With hybrid DFT (HSE06), we obtain for Mo3Cu [Pm-3n, no. 223] (using the Mo3Al cell parameters) (remark: doubtful: the average over energy may be far from the value at the Fermi level itself, and can even change the other way) an electronic density of states near the Fermi level (within about 0.2 eV) of 0.709 states/eV per atom.

Calculations on vanadium aluminum carbide MAX phase [P6_3/mmc, no. 194] (-0.5% (10-10) biaxial strain) with HISS yield an electronic density of states near the Fermi level (within about 0.2 eV) of 0.397 states/eV per atom, an energy difference ΔE with respect to the unstrained lattice of 0.422 meV per atom and a direction-averaged in-plane stress σ_ip (positive for tension) of -1.728 GPa.

With PBEsol+D3(BJ), we obtain for SnP3 (tin triphosphide) [Pmm2, no. 25] an electronic density of states near the Fermi level (within about 0.2 eV) of 0.371 states/eV per atom.

Calculations on Hf2MnRu [Fm-3m, no. 225] (using the Ta2MnRu cell parameters) with rMS-RPBEl yield an electronic density of states near the Fermi level (within about 0.2 eV) of 0.729 states/eV per atom, an average band velocity magnitude at E_F of 4.537 10⁵ m/s and a largest atomic spin magnetic moment of 0.001 μ_B.

With rVV10, we obtain for Au3SF2 [Immm, no. 71] (uniaxial strain ε = +0.8% along [100]) an electronic density of states near the Fermi level (within about 0.2 eV) of 0.274 states/eV per atom, an energy difference ΔE with respect to the unstrained lattice of 0.185 meV per atom and a uniaxial stress (tension positive) of 0.459 GPa.

With DFT (PBEsol), we obtain for Ba3LaC4 [I4/mmm, no. 139] (using the Ba3LaO4 cell parameters) (remark: doubtful: a missing or small moment may come from starting with too little spin, or none) an electronic density of states near the Fermi level (within about 0.2 eV) of 0.885 states/eV per atom.

Calculations on SnPbSi [Imm2, no. 44] with r2SCAN+SOC yield an electronic density of states near the Fermi level (within about 0.2 eV) of 0.155 states/eV per atom.

With hybrid DFT (HSE06), we obtain for Zr2Ga [I4/mcm, no. 140] an electronic density of states near the Fermi level (within about 0.2 eV) of 0.765 states/eV per atom.

With r2SCAN-L, we obtain for Zr2C (dizirconium carbide) [P-31m, no. 162] an electronic density of states near the Fermi level (within about 0.2 eV) of 1.010 states/eV per atom.

With r2SCAN+rVV10, we obtain for B2 PdIn an electronic density of states near the Fermi level (within about 0.2 eV) of 0.309 states/eV per atom and an average band velocity magnitude at E_F of 11.14 10⁵ m/s.

With PBEsol+SOC, we obtain for Hf2AlC [R-3m] an electronic density of states near the Fermi level (within about 0.2 eV) of 0.290 states/eV per atom and an average band velocity magnitude at E_F of 5.473 10⁵ m/s.

Calculations on La3RhAl3Ge2 [P-62m, no. 189] with DFT (PBEsol) yield an electronic density of states near the Fermi level (within about 0.2 eV) of 0.379 states/eV per atom, an isotropic shear modulus μ (Hill approximation) of 49.67 GPa, a Hill-averaged Young's modulus of 124.2 GPa, an elastic stiffness constant C11 of 121.4 GPa, an elastic stiffness constant C12 of 49.67 GPa and an elastic stiffness constant C13 of 63.66 GPa.

Calculations on Ta6MoRh [Cmmm, no. 65] with r2SCAN+SOC yield an electronic density of states near the Fermi level (within about 0.2 eV) of 0.668 states/eV per atom.

With HISS, we obtain for YTe (yttrium monotelluride) [P4/nmm, no. 129] (using the ScTe cell parameters) an electronic density of states near the Fermi level (within about 0.2 eV) of 0.472 states/eV per atom and an average band velocity magnitude at E_F of 4.702 10⁵ m/s.

With DFT (LDA), we obtain for Ti2Ge [I4/mmm, no. 139] an electronic density of states near the Fermi level (within about 0.2 eV) of 0.693 states/eV per atom and an average band velocity magnitude at E_F of 2.233 10⁵ m/s.

Calculations on Mg2Zr2Zn [I4/mmm, no. 139] with DFT (r2SCAN) yield an electronic density of states near the Fermi level (within about 0.2 eV) of 0.670 states/eV per atom.

Calculations on ordered Cd0.75Zn0.25Pt [I4/mmm, no. 139] with r2SCAN+SOC yield an electronic density of states near the Fermi level (within about 0.2 eV) of 0.253 states/eV per atom.

With r2SCAN+D3(BJ), we obtain for Nb2Mo3 [R-3m] (at 6 GPa) an electronic density of states near the Fermi level (within about 0.2 eV) of 0.534 states/eV per atom.

With BEEF-vdW, we obtain for PtAu [R-3m, no. 166] an electronic density of states near the Fermi level (within about 0.2 eV) of 0.590 states/eV per atom and an average band velocity magnitude at E_F of 6.401 10⁵ m/s.

With DFT (r2SCAN), we obtain for monoclinic tungsten diphosphide (sheared by +3.6% between the [100] and [010] axes) an electronic density of states near the Fermi level (within about 0.2 eV) of 0.267 states/eV per atom, a free-carrier plasma energy averaged over all directions of 2.846 eV, a ρ × λ (directional average) of 28.15 10⁻¹⁶ Ω m², an energy difference ΔE with respect to the unstrained lattice of 7.245 meV per atom and a tangential stress of 4.396 GPa.

Calculations on BaCu2 [P6/mmm, no. 191] (using the BaAu2 cell parameters) with HSEsol yield an electronic density of states near the Fermi level (within about 0.2 eV) of 0.315 states/eV per atom and an average band velocity magnitude at E_F of 5.951 10⁵ m/s.

Calculations on MgScSn2 [P4/mmm, no. 123] with DFT (PBEsol) yield an electronic density of states near the Fermi level (within about 0.2 eV) of 0.535 states/eV per atom, an isotropic shear modulus μ (Hill approximation) of 19.08 GPa, a Hill-averaged Young's modulus of 52.07 GPa, an elastic stiffness constant C11 of 77.10 GPa, an elastic stiffness constant C12 of 62.81 GPa and an elastic stiffness constant C13 of 47.21 GPa.

With hybrid DFT (HSE06), we obtain for ZrNiP [P-6m2, no. 187] an electronic density of states near the Fermi level (within about 0.2 eV) of 0.469 states/eV per atom and an average band velocity magnitude at E_F of 4.843 10⁵ m/s.

With optB86b-vdW, we obtain for ordered Rb0.5Na0.5InSi [P4mm, no. 99] (using the KNaIn2Si2 cell parameters) an electronic density of states near the Fermi level (within about 0.2 eV) of 0.197 states/eV per atom.